{"formula": "amorphous SiO₂ surface bearing 4.1 OH groups per nm²", "case": "reaction O-H* + HfCl4 → O-HfCl3* + HCl at a full inhibitor layer of 2,2,6,6-tetramethyl-3,5-heptanedione (enol) (bound by Hthd + OH* → C11H19O2* + H2O; 1.4 per nm²), 1.45 nm² surface unit cell, gas-phase pressure of 10 Pa", "xc": "transition-state theory on ωB97M-V//r2SCAN+rVV10", "remark": "not checked against measurements; a higher saddle may lie on the way; an unconfirmed saddle; one patch of a glass that a learned potential made; the reference layer relaxed to a lower form; the slab has a lower form; with estimated vibrations", "Arrhenius activation energy of the reaction from the adsorbed state (250 °C) [eV]": 0.60, "log10 of the rate constant of the reaction from the adsorbed state in s⁻¹ (250 °C)": 7.4, "log10 of the reverse rate constant in s⁻¹ (250 °C)": 11.2, "log10 of the reaction probability per collision (250 °C)": -0.3}
{"formula": "OH-covered m-HfO₂(1̄11) (terminal hydroxyls: 2.3 nm⁻², bridging hydroxyls: 2.3 nm⁻²)", "case": "reaction O-H* + HfCl4 → O-HfCl3* + HCl, 1.31 nm² surface unit cell, gas-phase pressure of 10 Pa", "xc": "transition-state theory on r2SCAN+rVV10", "remark": "this method missed its lab check on sticking probabilities; the saddle may be that of another motion; with estimated vibrations", "Arrhenius activation energy of the reaction from the adsorbed state (250 °C) [eV]": 0.52, "log10 of the prefactor of the reaction from the adsorbed state in s⁻¹ (250 °C)": 12.4, "log10 of the rate constant of the reaction from the adsorbed state in s⁻¹ (250 °C)": 7.4, "log10 of the reverse rate constant in s⁻¹ (250 °C)": 12.7, "log10 of the reaction probability per collision (250 °C)": 0.0}
{"formula": "a-Si₃N₄ slab terminated by NH₂ (4.3 nm⁻²) and NH (4.3 nm⁻²)", "case": "reaction N-H* + HfCp(NMe2)3 → N-Hf(C5H5)(NMe2)2* + HNMe2 (HfCp(NMe2)3 = (cyclopentadienyl)tris(dimethylamido)hafnium) at a full inhibitor layer of acetic acid (bound by AcOH + NH2* → C2H3O2* + NH3; 4.3 per nm²), 1.16 nm² surface unit cell, gas-phase pressure of 10 Pa", "xc": "transition-state theory on ωB97M-V//r2SCAN+rVV10", "remark": "not checked against measurements; from a constrained structure, not a true saddle; its edge-sharing tetrahedra may be unusually reactive; one patch of a glass that a learned potential made; the slab has a lower form; with estimated vibrations", "Arrhenius activation energy of the reaction from the adsorbed state (250 °C) [eV]": 1.80, "log10 of the rate constant of the reaction from the adsorbed state in s⁻¹ (250 °C)": -6.4, "log10 of the reaction probability per collision (250 °C)": -19.1}
{"formula": "disordered RuO2 layer on Ru(0001), with 3.8 OH per nm² (a model of ruthenium's native oxide)", "case": "reaction Ru(tmm)(CO)3 → Ru(tmm)(CO)2* + CO (Ru(tmm)(CO)3 = tricarbonyl(trimethylenemethane)ruthenium) at a full inhibitor layer of (dimethylamino)trimethylsilane (bound by SiMe3(NMe2) + H* → SiC3H9* + C2H7N; 2.5 per nm²), less one molecule per cell,, 1.57 nm² cell, gas at 10 Pa", "xc": "transition-state theory on rev-vdW-DF2//r2SCAN+rVV10", "remark": "not checked against measurements; from a constrained structure, not a true saddle; its electronic state is in doubt; one patch of a glass that a learned potential made; the true top may be higher; with estimated vibrations", "Arrhenius activation energy of the reaction from the adsorbed state (250 °C) [eV]": 1.11, "log10 of the rate constant of the reaction from the adsorbed state in s⁻¹ (250 °C)": 2.4, "log10 of the reaction probability per collision (250 °C)": -14.2}
{"formula": "Ru(0001) (clean surface)", "case": "reaction TaCl5 → TaCl4* + Cl* at a full inhibitor layer of aniline (bound by aniline → C6H6N* + ½ H2; 1.9 per nm²), less one molecule per cell,, 1.57 nm² surface unit cell, gas-phase pressure of 10 Pa", "xc": "transition-state theory on rev-vdW-DF2//r2SCAN+rVV10", "remark": "not checked against measurements; with estimated vibrations", "Arrhenius activation energy of the reaction from the adsorbed state (400 °C) [eV]": 0.39, "log10 of the rate constant of the reaction from the adsorbed state in s⁻¹ (400 °C)": 10.3, "log10 of the reverse rate constant in s⁻¹ (400 °C)": 6.4, "log10 of the forward rate per site in s⁻¹, ignoring the reverse reaction (400 °C)": 4.0}
{"formula": "Cu(111) (clean surface)", "case": "reaction [C8H17S]* + Ru(tmm)(CO)3 → [C8H17S]Ru(tmm)(CO)2* + CO (Ru(tmm)(CO)3 = tricarbonyl(trimethylenemethane)ruthenium) at a full inhibitor layer of 1-octanethiol (bound by OctSH → C8H17S* + ½ H2; 6.1 per nm²), less one molecule per cell,, 1.48 nm² surface unit cell, gas-phase pressure of 10 Pa", "xc": "transition-state theory on rev-vdW-DF2//r2SCAN+rVV10", "remark": "not checked against measurements; a structure isn't fully relaxed; from a constrained structure, not a true saddle; other bonds change too; with estimated vibrations", "Arrhenius activation energy of the reaction from the adsorbed state (250 °C) [eV]": 3.37, "log10 of the rate constant of the reaction from the adsorbed state in s⁻¹ (250 °C)": -19.4, "log10 of the reaction probability per collision (250 °C)": -33.3}
{"formula": "W(110) (clean surface)", "case": "reaction [C5H4N]* + Mo(NtBu)2(NMe2)2 → NMe2* + [C5H4N]Mo(NtBu)2(NMe2)* (Mo(NtBu)2(NMe2)2 = bis(tert-butylimido)bis(dimethylamido)molybdenum) at a full inhibitor layer of pyridine (bound by pyridine → C5H4N* + ½ H2; 4.7 per nm²), less one molecule per cell,, 1.48 nm² surface unit cell, gas-phase pressure of 10 Pa", "xc": "transition-state theory on r2SCAN+rVV10", "remark": "not checked against measurements; with estimated vibrations", "Arrhenius activation energy of the reaction from the adsorbed state (250 °C) [eV]": 2.47, "log10 of the prefactor of the reaction from the adsorbed state in s⁻¹ (250 °C)": 9.3, "log10 of the rate constant of the reaction from the adsorbed state in s⁻¹ (250 °C)": -14.5, "log10 of the reverse rate constant in s⁻¹ (250 °C)": 3.6, "log10 of the forward rate per site in s⁻¹, ignoring the reverse reaction (250 °C)": -19.4}
{"formula": "amorphous Al2O3 with 7.2 OH per nm², carrying the product of MoF6 → MoF5* + F* (with one of the surface's O pulled off it and onto the Mo in the product's settled form, so that the unit has no bond to the surface)", "case": "reaction MoOF5* + H2 → MoHOF4* + HF, 1.11 nm² surface unit cell, gas-phase pressure of 10 Pa", "xc": "transition-state theory on rev-vdW-DF2//r2SCAN+rVV10", "remark": "not checked against measurements; one patch of a glass that a learned potential made; the precursor's own reaction is doubtful; the slab has a lower form", "Arrhenius activation energy of the reaction from the adsorbed state (250 °C) [eV]": 1.62, "log10 of the rate constant of the reaction from the adsorbed state in s⁻¹ (250 °C)": -4.7, "log10 of the reverse rate constant in s⁻¹ (250 °C)": 4.5, "Arrhenius activation energy of desorption of the gaseous product (250 °C) [eV]": 0.49, "log10 of the rate constant of desorption of the gaseous product in s⁻¹ (250 °C)": 11.0, "log10 of the reaction probability per collision (250 °C)": -18.3}
{"formula": "amorphous TiO₂ surface bearing 4.1 OH groups per nm²", "case": "reaction O-H* + Ru(EtCp)2 → O-Ru(EtCp)* + EtCpH (Ru(EtCp)2 = bis(ethylcyclopentadienyl)ruthenium) at a full inhibitor layer of trimethoxy(propyl)silane (bound by Si(nPr)(OMe)3 + H* → SiC5H13O2* + CH4O; 2.0 per nm²), less one molecule per cell,, 1.46 nm² surface unit cell, gas-phase pressure of 10 Pa", "xc": "transition-state theory on optB88-vdW//r2SCAN+rVV10", "remark": "not checked against measurements; one patch of a glass that a learned potential made; with estimated vibrations", "Arrhenius activation energy of the reaction from the adsorbed state (250 °C) [eV]": 1.47, "log10 of the rate constant of the reaction from the adsorbed state in s⁻¹ (250 °C)": -1.1, "log10 of the reverse rate constant in s⁻¹ (250 °C)": 5.2, "Arrhenius activation energy of desorption of the gaseous product (250 °C) [eV]": 1.87, "log10 of the rate constant of desorption of the gaseous product in s⁻¹ (250 °C)": 0.2, "log10 of the forward rate per site in s⁻¹, ignoring the reverse reaction (250 °C)": -4.7}
{"formula": "bare TiN(100)", "case": "reaction [C4H9O3P]H* + Ru(EtCp)2 → [C4H9O3P]Ru(EtCp)* + EtCpH (Ru(EtCp)2 = bis(ethylcyclopentadienyl)ruthenium) at a full inhibitor layer of butylphosphonic acid (bound by BuPO3H2 → PC4H10O3* + ½ H2; 5.6 per nm²), less one molecule per cell,, 1.78 nm² cell, gas at 10 Pa", "xc": "transition-state theory on rev-vdW-DF2//r2SCAN+rVV10", "remark": "not checked against measurements; from a constrained structure, not a true saddle; with estimated vibrations", "Arrhenius activation energy of the reaction from the adsorbed state (250 °C) [eV]": 6.72, "log10 of the rate constant of the reaction from the adsorbed state in s⁻¹ (250 °C)": -51.2, "log10 of the reaction probability per collision (250 °C)": -65.3}
{"formula": "Cu2O(100) with 5.6 bridging OH per nm² (a model of copper's native oxide)", "case": "reaction Ru(tmm)(CO)3 → Ru(tmm)(CO)2* + CO (Ru(tmm)(CO)3 = tricarbonyl(trimethylenemethane)ruthenium) at a full inhibitor layer of bis(dimethylamino)dimethylsilane (bound by SiMe2(NMe2)2 + H* → SiC4H12N* + C2H7N; 1.4 per nm²), 1.43 nm² cell, gas at 10 Pa", "xc": "transition-state theory on rev-vdW-DF2//r2SCAN+rVV10", "remark": "not checked against measurements; with estimated vibrations", "Arrhenius activation energy of the reaction from the adsorbed state (250 °C) [eV]": 1.85, "log10 of the rate constant of the reaction from the adsorbed state in s⁻¹ (250 °C)": -5.5, "log10 of the reverse rate constant in s⁻¹ (250 °C)": 10.5, "log10 of the reaction probability per collision (250 °C)": -19.3}